First-principles data

tetragonal SnGe2Si [I-42d, No. 122], interstitial Pd atom; the study of a defect (r2SCAN, against HSE06's band edges); E_form (mid-gap Fermi level, growth conditions favoring the defect): 1.80 eV; ΔE_f of the interstitial (E_F at mid-gap, μ of the pure element): 0.78 eV
monoclinic In2Cu2Te3S [C2, No. 5], interstitial H atom; the study of a defect (r2SCAN+rVV10, against HSE06's band edges); E_form (mid-gap Fermi level, growth conditions favoring the defect): 1.73 eV
rhombohedral AlBiO3, O self-interstitial; the study of a defect (r2SCAN, against HSE06's band edges); E_form (mid-gap Fermi level, growth conditions favoring the defect): 3.30 eV; ΔE_f of the interstitial (E_F at mid-gap, μ of the pure element): 2.20 eV
scheelite HfGeO4, Cr dopant on a Ge site; the study of a defect (r2SCAN, against HSE06's band edges); E_form (mid-gap Fermi level, growth conditions favoring the defect): 0.56 eV
rhombohedral In4CdAs4Se [R3m, No. 160], interstitial Ni atom; the study of a defect (r2SCAN+rVV10, against HSE06's band edges); E_form (mid-gap Fermi level, growth conditions favoring the defect): 1.29 eV; ΔE_f of the interstitial (E_F at mid-gap, μ of the pure element): 1.07 eV
tetragonal CdMgGe2As4 [I-4, No. 82], interstitial F atom; the study of a defect (r2SCAN+rVV10, against HSE06's band edges); E_form (mid-gap Fermi level, growth conditions favoring the defect): 2.29 eV; ΔE_f of the interstitial (E_F at mid-gap, μ of the pure element): -2.89 eV
orthorhombic Ge4TeSe3 [Pmn21, No. 31], P dopant on a Te site; the study of a defect (r2SCAN+rVV10, against HSE06's band edges); E_form (mid-gap Fermi level, growth conditions favoring the defect): 0.19 eV; formation energy of the defect on its preferred site (Fermi level at midgap, most favourable chemical potentials): 0.19 eV
InP, Fe dopant on an In site; the study of a defect (r2SCAN, against HSE06's band edges); E_form (mid-gap Fermi level, growth conditions favoring the defect): 1.52 eV
2H-SiC [P63mc], interstitial F; the study of a defect (r2SCAN, against HSE06's band edges); E_form (mid-gap Fermi level, growth conditions favoring the defect): 5.18 eV; ΔE_f of the interstitial (E_F at mid-gap, μ of the pure element): 1.10 eV
monoclinic perovskite ScBiO3, interstitial Li atom; the study of a defect (r2SCAN, against HSE06's band edges, with one trapped carrier's self-interaction removed); E_form (mid-gap Fermi level, growth conditions favoring the defect): 0.93 eV; ΔE_f of the interstitial (E_F at mid-gap, μ of the pure element): -1.34 eV
orthorhombic Mo3Al2O12, Bi dopant on a Mo site; the study of a defect (r2SCAN, against HSE06's band edges); E_form (mid-gap Fermi level, growth conditions favoring the defect): 4.98 eV
Bi3ScS6 [R-3], Fe on Sc's site; the study of a defect (r2SCAN, against HSE06's band edges); E_form (mid-gap Fermi level, growth conditions favoring the defect): 0.42 eV
CaGeO3 perovskite [Pnma, No. 62], interstitial Cl atom; the study of a defect (r2SCAN, against HSE06's band edges, with one trapped carrier's self-interaction removed); E_form (mid-gap Fermi level, growth conditions favoring the defect): 7.72 eV; ΔE_f of the interstitial (E_F at mid-gap, μ of the pure element): 6.52 eV
monoclinic TiGeTe6 [C2/m, No. 12], interstitial Li atom; the study of a defect (r2SCAN+rVV10, against HSE06's band edges); E_form (mid-gap Fermi level, growth conditions favoring the defect): 0.50 eV; ΔE_f of the interstitial (E_F at mid-gap, μ of the pure element): -1.25 eV
orthorhombic Ti2ZrPb3O9 [Pmm2, No. 25], Y dopant on a Ti site; the study of a defect (r2SCAN, against HSE06's band edges); E_form (mid-gap Fermi level, growth conditions favoring the defect): 0.33 eV
Ga4SnSb2Se [I-42m], P on Sb's site; the study of a defect (r2SCAN+rVV10, against HSE06's band edges); E_form (mid-gap Fermi level, growth conditions favoring the defect): 0.29 eV
orthorhombic GaLaO3 [Pnma, No. 62], interstitial H atom; the study of a defect (r2SCAN, against HSE06's band edges); E_form (mid-gap Fermi level, growth conditions favoring the defect): 1.37 eV
LiSn2P3O10 [P21/c], Si on P's site; the study of a defect (r2SCAN, against HSE06's band edges, with one trapped carrier's self-interaction removed); E_form (mid-gap Fermi level, growth conditions favoring the defect): 1.36 eV
orthorhombic AgPS [Pnma, No. 62], interstitial Mg atom; the study of a defect (r2SCAN, against HSE06's band edges); E_form (mid-gap Fermi level, growth conditions favoring the defect): 3.24 eV; ΔE_f of the interstitial (E_F at mid-gap, μ of the pure element): 0.21 eV
cubic BN [F-43m, No. 216], C dopant on a N site; the study of a defect (r2SCAN, against HSE06's band edges, with one trapped carrier's self-interaction removed); E_form (mid-gap Fermi level, growth conditions favoring the defect): 0.76 eV
chalcopyrite SnCdSb2, interstitial H atom; the study of a defect (r2SCAN+rVV10, against HSE06's band edges); E_form (mid-gap Fermi level, growth conditions favoring the defect): 1.46 eV
cubic As4O6, Ge dopant on an As site; the study of a defect (r2SCAN+rVV10, against HSE06's band edges); E_form (mid-gap Fermi level, growth conditions favoring the defect): 1.98 eV
rhombohedral As2Te2S [R-3m, No. 166], interstitial Mg atom; the study of a defect (r2SCAN+rVV10, against HSE06's band edges); E_form (mid-gap Fermi level, growth conditions favoring the defect): 2.21 eV; ΔE_f of the interstitial (E_F at mid-gap, μ of the pure element): -0.88 eV
cubic Sn2Ca6O [Fm-3m, No. 225], interstitial Ni atom; the study of a defect (r2SCAN, against HSE06's band edges); E_form (mid-gap Fermi level, growth conditions favoring the defect): 1.24 eV; ΔE_f of the interstitial (E_F at mid-gap, μ of the pure element): 0.98 eV